Simulation summary

## gas-phase reaction WO2HI → WO2 + HI
transition-state theory on ωB97M-V//PBE0-D3(BJ) results
remark: not checked against measurements; the saddle lies below the separated products; spin-contaminated
log10 k∞ (s⁻¹) at 200 °C: -22.8
log10 k∞ (s⁻¹) at 300 °C: -16.0
log10 k∞ (s⁻¹) at 400 °C: -11.1

## θ-Al2O3 [C2/m], interstitial H, charge 0, spin 1/2, about Cs symmetry, nucleus: Al with 6 O at 1.85 to 2.01 Å, 4.01 Å from the atom with the most spin, mean of 2 alike
r2SCAN on HSE06 geometries results
remark: this charge is never the stable one
²⁷Al nuclear quadrupole coupling constant (NQCC): 2.88 MHz
∫(ρ↑ − ρ↓) dV over the atom's Voronoi cell: 0.005 electrons

## gaseous PBr3, name: phosphorus tribromide
B2GP-PLYP-D3(BJ)//ωB97X-D3(BJ) results
IE_v: 9.77 eV

## MoSi2 [I4/mmm], free-standing 0.78 nm thick (001) film, 6 atomic layers, both faces Si-terminated and cut 1.29 Å above the next Mo layer, with 9.7 O atoms/nm² adsorbed in an ordered layer on the top face, 300 K, current along [010]
RPBE on rescaled r2SCAN geometries results
remark: not checked against measurements; partly reconstructed from the ideal cut; for the clean film: very sensitive to the Fermi level
fraction of the adsorbate-free film's ballistic conductance along the same lattice direction: 0.840